1. HfZr3Si8 in Amm2: PET-OMAD-S (machine-learned potential) volume 16.2 Å³/atom
2. orthorhombic CdNiO4 in Amm2, #38, under 15 GPa pressure: PBE+D3(BJ) lattice parameter a 3.648 Å, unit-cell edge length b 2.940 Å, crystallographic density Dx 6.605 g/cm^3, mean distance to the closest neighbouring atom 1.920 Å, minimum first-shell coordination distance d_min of O 1.873 Å, longest center-to-vertex distance in the O coordination polyhedron 2.463 Å
3. monoclinic Ge5SiN8 in Pm, #6: PBE+D3(BJ) (remark: doubtful) hole conductivity effective mass (directional harmonic mean) 7.179 m0
4. monoclinic Ni2CoMg6 in P2, #3, +1% equibiaxial strain in (001): EAM (force field) (remark: doubtful: it relaxed to a cell whose proportions differ from the given one's by over 8%) elastic strain energy 0.952 meV per atom, average in-plane stress (tensile positive) 0.778 GPa